First-principles data

r2SCAN predicts that A15 V3Au (+1.2% equibiaxial strain in (001)) has a density of 10.08 g/cm³, a mean distance to the closest neighbouring atom of 2.486 Å, a distance from vanadium to the closest atom in its first coordination shell of 2.403 Å, a maximum distance from V to its first-shell neighbors of 2.996 Å and an out-of-plane strain ε_⊥ for the (001) orientation of -0.719 %.
r2SCAN+D3(BJ) gives HfSe2Br2 (space group C2/m) a volume per atom of 27.2 Å^3/atom.
HSE03 gives ZrTaAlC (space group Cm) a mean density of states in a window of roughly ±0.4 eV centred on E_F of 0.292 states/eV per atom and a mixing energy relative to Zr2AlC and Ta2AlC in the R3m structure of -0.147 meV atom⁻¹.
HISS gives TiNb2 (space group P6_3/mmc) (remark: doubtful: the cell and its end members may not have kept one structure) a mixing enthalpy (reference states: Ti and Nb, both in space group P6/mmm) of 9.806 meV atom⁻¹.
HSE12 gives AcSCl (space group F-43m) (+1% biaxial strain in the (111) plane) a calculated E_g^dir of 5.140 eV, a strain energy of 1.244 meV atom⁻¹ and an avg. in-plane stress (+ = tension) of 0.735 GPa.
GAM gives Y2LiSn (space group P4/mmm) (remark: doubtful: it relaxed to a cell whose proportions differ from the given one's by over 8%) a mean density of states in a window of roughly ±0.2 eV centred on E_F of 0.838 states/eV per atom, a Fermi-surface average of v_F of 3.270 10⁵ m/s, an intraband plasma frequency ω_p (isotropic average) of 3.482 eV, a ħω_p,ab of 3.536 eV, a c-axis unscreened plasma energy of 3.371 eV and an orientationally averaged ρλ figure of merit of 16.46 10⁻¹⁶ Ω m².
HSE06 gives Cu2GeTe3 (space group Imm2) a volume per atom of 27.1 Å^3/atom.
MS1 gives BeAg2SnS4 (space group I-42m) a formation energy per atom of -0.42 eV/atom.